WFeB2 [Pnma] | GGA-PBEsol | electronic density of states near the Fermi level (within about 0.4 eV) 0.464 states/eV per atom
Mn2NiZnC [P4/mmm] | vdW-DF2 | formation energy per atom -0.01 eV atom⁻¹
Sc2AgCu2 [I4/mmm] | MACE-MPA-0 (machine-learned potential) | Hill-averaged shear modulus GH 36.06 GPa | Hill-averaged Young's modulus 94.22 GPa | elastic modulus C11 114.5 GPa | elastic modulus C12 61.78 GPa | elastic modulus C13 69.90 GPa | elastic modulus C33 98.66 GPa
SrCaTiO4 [Cmcm] | r²SCAN | V/N 13.1 Å³/atom
Sc4BiSe3 [I4/mmm] | SevenNet-0 (machine-learned potential) | formation energy per atom -1.37 eV atom⁻¹
Al2Ga3N3As2 [C2], -1.5% biaxial strain in the (001) plane | HSE | electron effective mass 0.31 m_0
TiVPt14 [Imm2] | GGA-PBEsol | magnetization M 0.02 Bohr magnetons per atom
ZrSeHBr [R3m] | r2SCAN+D3(BJ) | electron effective mass 0.78 m_0
Mg2Al [Pnma] | GGA-PBEsol | K0 47 GPa
Hf2NiRh [P4/mmm] | GGA-PBEsol (remark: without LO-TO splitting) | top zone-centre optical mode 166 cm⁻¹
In7P4As3 [R3m], 43% unlike-species pairs, R3m ordering | GFN1-xTB (tight binding) | V/N 27.1 Å³/atom
Cu3In2Sn [Amm2] | BEEF-vdW (remark: doubtful: it includes the strain energy of another functional's geometry) | formation energy per atom 0.16 eV atom⁻¹